Calculated properties

At the DFT (r2SCAN) level, SnSc$_2$O$_5$ [Pbcn, orthorhombic] (spin-paired calculation) shows a density of 4.50 g/cm³ and a cohesive energy of 6.26 eV/atom. At the DFT (r2SCAN) level, Be$_2$OCN$_2$ [P-4m2, tetragonal] shows a density of 2.45 g/cm³, an energy above competing phases of 81 meV/atom and a cohesive energy of 5.91 eV/atom.